An O atom (bonded to 2 In and 1 Ga at 1.87 to 2.23 Å) in amorphous In-Ga-Zn oxide (In:Ga:Zn = 2:1:1) (defect-free, quenched sample 1) was studied in HSE06 on r2SCAN geometries (remark: such values missed their lab check; a learned potential made the glass), where its nuclear quadrupole coupling constant C_Q of ¹⁷O equals 4.49 MHz.

Within LAK on r2SCAN geometries, an O atom (bonded to 1 In, 1 Ga and 2 Zn at 1.94 to 2.21 Å) in InGaZnO4 (amorphous) (non-defective cell, melt-quench realization 6) (remark: such values missed their lab check; a learned potential made the glass) is found to have a nuclear quadrupole coupling constant C_Q of ¹⁷O of -3.26 MHz.

Within r2SCAN meta-GGA, an O atom (bonded to 4 In; 3.08 Å from the defect) at an O vacancy holding two H (charge +2; as one H on metal and a hydroxyl; the missing O was bonded to 4 In; nearest metals In at 2.0 Å, In at 2.1 Å, In at 2.7 Å, In at 2.8 Å and In at 3.8 Å) in In2O3 (amorphous) (remark: such values missed their lab check; a learned potential made the glass; the sign means little, as η is near 1) is found to have a nuclear quadrupole coupling constant C_Q of ¹⁷O of 2.93 MHz and a η (EFG) of 0.98.

An O atom (bonded to 4 Zn at 1.90 to 2.02 Å) in amorphous gallium zinc oxide with an atomic Ga:Zn ratio of 1:5 (non-defective cell, melt-quench realization 1) was studied in r2SCAN meta-GGA (remark: such values missed their lab check; a learned potential made the glass), where its nuclear quadrupole coupling constant C_Q of ¹⁷O equals 1.59 MHz and its η (EFG) equals 0.83.

An O atom (bonded to 1 In and 3 Zn; 2.59 Å from the defect) at an O vacancy holding one H (charge +1; as H on metal; the missing O was bonded to 1 In and 3 Zn; nearest metals Zn at 1.7 Å, In at 2.2 Å, Zn at 2.4 Å, Zn at 2.5 Å and In at 3.3 Å) in amorphous indium zinc oxide with an atomic In:Zn ratio of 1:1 was studied in LAK on r2SCAN geometries (remark: such values missed their lab check; a learned potential made the glass), where its nuclear quadrupole coupling constant C_Q of ¹⁷O equals -3.41 MHz.

Within HSE06 on r2SCAN geometries, an O atom (bonded to 2 Ga and 1 Zn at 1.82 to 2.00 Å) in non-crystalline In–Ga–Zn oxide with [In]:[Ga]:[Zn] = 3:1:2 (non-defective cell, melt-quench realization 2) (remark: such values missed their lab check; a learned potential made the glass) is found to have a nuclear quadrupole coupling constant C_Q of ¹⁷O of 5.69 MHz.

Within HSE06 on r2SCAN geometries, an O atom (bonded to 3 In and 1 Ga; 2.91 Å from the defect) at interstitial H (charge -1; as a hydroxyl; nearest metals In at 2.4 Å, In at 2.5 Å, In at 2.9 Å, Ga at 2.9 Å and Ga at 3.3 Å) in non-crystalline In–Ga–Zn oxide with [In]:[Ga]:[Zn] = 3:1:1 (remark: such values missed their lab check; a learned potential made the glass; metals trap two of the electrons, and in HSE06 such forms are almost never as stable as charge +1) is found to have a nuclear quadrupole coupling constant C_Q of ¹⁷O of -3.27 MHz.

An O atom (bonded to 4 In at 2.17 to 2.31 Å) (the higher in coupling of 2 such) in amorphous indium zinc oxide with an atomic In:Zn ratio of 5:1 (non-defective cell, melt-quench realization 2) was studied in r2SCAN meta-GGA (remark: such values missed their lab check; a learned potential made the glass; the sign means little, as η is near 1), where its nuclear quadrupole coupling constant C_Q of ¹⁷O equals 1.75 MHz and its η (EFG) equals 0.99.

Within LAK on r2SCAN geometries, an O atom (bonded to 1 In and 2 Ga; to 3 Ga without the defect; 2.80 Å from the defect) at interstitial H (charge -1; as H on metal; nearest metals Ga at 1.5 Å, Ga at 2.2 Å, Ga at 2.8 Å, Ga at 3.1 Å and Ga at 3.7 Å) in amorphous indium gallium oxide with an atomic In:Ga ratio of 1:2 (remark: such values missed their lab check; a learned potential made the glass; usually not the lowest form at this charge; includes a lasting rearrangement of the glass; the sign means little, as η is near 1) is found to have a nuclear quadrupole coupling constant C_Q of ¹⁷O of -4.31 MHz.

Within HSE06 on r2SCAN geometries, an O atom (bonded to 2 In; 3.77 Å from the defect) at an O vacancy holding one H (charge -1; as H on metal; the missing O was bonded to 3 In; nearest metals In at 1.6 Å, In at 2.1 Å, Ga at 3.1 Å, In at 3.5 Å and In at 3.6 Å) in amorphous indium gallium oxide with an atomic In:Ga ratio of 1:1 (remark: such values missed their lab check; a learned potential made the glass; it may ionize in a larger cell; metals trap two of the electrons, and in HSE06 such forms are almost never as stable as charge +1) is found to have a nuclear quadrupole coupling constant C_Q of ¹⁷O of 5.91 MHz.

An O atom (bonded to 2 In and 2 Zn; to 1 In and 2 Zn without the defect; 3.10 Å from the defect) at an O vacancy holding one H (charge +1; as H on metal; the missing O was bonded to 1 In, 1 Ga and 2 Zn; nearest metals Zn at 1.9 Å, Ga at 1.9 Å, In at 2.2 Å, Zn at 2.4 Å and In at 3.4 Å) in non-crystalline In–Ga–Zn oxide with [In]:[Ga]:[Zn] = 1:1:2 was studied in LAK on r2SCAN geometries (remark: such values missed their lab check; a learned potential made the glass), where its nuclear quadrupole coupling constant C_Q of ¹⁷O equals -2.13 MHz.

Within r2SCAN meta-GGA, an O atom (bonded to 4 Zn; 3.45 Å from the defect) at interstitial H (charge -1; as a hydroxyl; nearest metals Zn at 2.5 Å, Zn at 2.5 Å, Zn at 2.6 Å, Zn at 2.8 Å and Zn at 3.0 Å) in non-crystalline In–Ga–Zn oxide with [In]:[Ga]:[Zn] = 1:3:6 (remark: such values missed their lab check; a learned potential made the glass; it may ionize in a larger cell; metals trap two of the electrons, and in HSE06 such forms are almost never as stable as charge +1) is found to have a nuclear quadrupole coupling constant C_Q of ¹⁷O of -2.47 MHz and a η (EFG) of 0.27.